DFT (r2SCAN) gives rutile lead dioxide (+0.75% uniaxial deformation along [100]) an energy difference ΔE with respect to the unstrained lattice of 0.150 meV atom⁻¹ and a uniaxial stress σ (positive in tension) of 0.474 GPa.
DFT (PBEsol) predicts that Ca2SnGeSe4 [P2/m] (-1.5% biaxial strain in the (001) plane) has an energy difference ΔE with respect to the unstrained lattice of 2.985 meV atom⁻¹ and an average in-plane normal stress (+ tensile, − compressive) of -1.291 GPa.
DFT (PBEsol) gives ZnTe [F-43m] (-2.4% uniaxial strain along [110]) an energy difference ΔE with respect to the unstrained lattice of 3.866 meV atom⁻¹ and a uniaxial stress σ (positive in tension) of -1.660 GPa.
DFT (PBEsol) predicts that Al4P3As [Amm2] (-3% biaxial strain in the (010) plane) has an energy difference ΔE with respect to the unstrained lattice of 20.14 meV atom⁻¹ and an average in-plane normal stress (+ tensile, − compressive) of -5.103 GPa.
r2SCAN-L predicts that Zn2SSe [R3m, #160] ((0001) biaxial strain, ε = +2%) has an energy difference ΔE with respect to the unstrained lattice of 6.688 meV atom⁻¹ and an average in-plane normal stress (+ tensile, − compressive) of 2.550 GPa.
PET-OMat-S (machine-learned potential) gives molybdenum diphosphide [C2/m, #12] ((001) plane strained biaxially by +3%, remaining dimensions unchanged) an energy difference ΔE with respect to the unstrained lattice of 27.17 meV atom⁻¹ and an average in-plane normal stress (+ tensile, − compressive) of 9.133 GPa.
r2SCAN+D3(BJ)-ATM gives brookite titanium dioxide [Pbca, #61] (-1.6% uniaxial deformation along [001]) an energy difference ΔE with respect to the unstrained lattice of 1.928 meV atom⁻¹ and a uniaxial stress σ (positive in tension) of -3.612 GPa.
PET-MAD-S 1.6+D3(BJ) (machine-learned potential) predicts that In3GaN2As2 [Cm, #8] ((010) biaxial strain, ε = -1%) has an energy difference ΔE with respect to the unstrained lattice of 2.106 meV atom⁻¹ and an average in-plane normal stress (+ tensile, − compressive) of -1.747 GPa.
PET-OMat-S (machine-learned potential) gives Mg4Zn3O7 [I4/mmm, #139] ((001) biaxial strain, ε = -4.5%) an energy difference ΔE with respect to the unstrained lattice of 38.71 meV atom⁻¹ and an average in-plane normal stress (+ tensile, − compressive) of -15.42 GPa.
rigid-ion Morse (force field) gives MgSc2GeO6 [P-3m1, #164] ((0001) biaxial strain, ε = -0.8%) an energy difference ΔE with respect to the unstrained lattice of 1.313 meV atom⁻¹ and an average in-plane normal stress (+ tensile, − compressive) of -2.190 GPa.
EAM (force field) gives Au3Cu [Pm-3m] (-4.5% uniaxial strain along [111], other dimensions held) an energy difference ΔE with respect to the unstrained lattice of 31.42 meV atom⁻¹ and a uniaxial stress σ (positive in tension) of -15.45 GPa.
MS1 predicts that Mg2HfZrN4 [P2/m, #10] ((010) biaxial strain, ε = +2.4%) has an energy difference ΔE with respect to the unstrained lattice of 16.39 meV atom⁻¹ and an average in-plane normal stress (+ tensile, − compressive) of 9.871 GPa.
DFT (PBEsol) gives PbSnSeS [Pmm2, #25] ((100) biaxial strain, ε = +3%) an energy difference ΔE with respect to the unstrained lattice of 12.98 meV atom⁻¹ and an average in-plane normal stress (+ tensile, − compressive) of 2.495 GPa.
GFN1-xTB (tight binding) predicts that α-Ti [P63/mmc] (-0.8% uniaxial strain along [1-100]) has an energy difference ΔE with respect to the unstrained lattice of 0.389 meV atom⁻¹ and a uniaxial stress σ (positive in tension) of -1.375 GPa.
DFT (PBEsol) gives wurtzite MgTe [P63mc] (+3% shear strain between [11-20] and [0001]) an energy difference ΔE with respect to the unstrained lattice of 0.922 meV atom⁻¹ and a shear stress τ of 0.295 GPa.
PET-OMAD-S (machine-learned potential) gives W2B [I4/mcm] (+1.5% biaxial strain in the (110) plane, other dimensions held) an energy difference ΔE with respect to the unstrained lattice of 12.31 meV atom⁻¹ and an average in-plane normal stress (+ tensile, − compressive) of 10.47 GPa.